wurtzite gallium(III) nitride, Ga antisite on the N site (Ga_N), charge +1, spin 3/2, about C3v symmetry, nucleus: Ga with 3 N at 1.92 Å and 1 Ga at 2.34 Å, 2.34 Å from the atom with the most spin / PBEsol on HSE06 geometries / ⁶⁹Ga nuclear quadrupole coupling eQV_zz/h 35.2 MHz / spin density integrated over the atom's Voronoi cell 0.177 electrons
monoclinic gallium(III) oxide, substitutional P on the O site (P_O), charge 0, spin 1/2, on the O site with 3 Ga at a mean 1.91 Å, about Cs symmetry, nucleus: Ga with 4 O at 1.84 to 1.87 Å, 3.06 Å from the atom with the most spin, mean of 2 alike / HSE06 (remark: this charge is never the stable one) / ⁶⁹Ga nuclear quadrupole coupling eQV_zz/h 18.3 MHz / EFG asymmetry (Vxx − Vyy)/Vzz 0.44 / spin density integrated over the atom's Voronoi cell 0.010 electrons / integrated s spin density inside the atomic PAW sphere -0.002 electrons / local p-channel spin population (PAW-sphere projection) -0.002 electrons / d-projected spin magnetization within the atom's PAW sphere 0.002 electrons
InGaZnO4 in P2/m, vacancy of In next to a vacancy of O, Ga and Zn ordered in rows, charge 0, spin 1/2, on the In site with 6 O at a mean 2.19 Å and the O site with 3 In and 1 Zn at a mean 2.12 Å, about Cs symmetry, nucleus: Ga with 5 O at 1.87 to 2.17 Å, 4.81 Å from the atom with the most spin, mean of 2 alike / r²SCAN on HSE06 geometries / ⁶⁹Ga nuclear quadrupole coupling eQV_zz/h 8.22 MHz / spin density integrated over the atom's Voronoi cell 0.000 electrons